DFT (PBE) gives Cd3In2SiO8 [Cm] an average volume per atom of 13.8 A^3/atom.
r2SCAN meta-GGA predicts that zinc-blende SnGe has an average volume per atom of 28.8 A^3/atom.